Calculations on YRhIrGa$_2$ (space group I-4m2, No. 119) with r2SCAN yield a V/N of 17.7 A^3/atom. Calculations on BaCuPaSe4 (space group P21/m) with r2SCAN+rVV10 yield a size of the Cu NMR quadrupolar coupling C$_Q$ of 4.55 MHz and a highest nuclear quadrupole resonance frequency of copper of 2.29 MHz.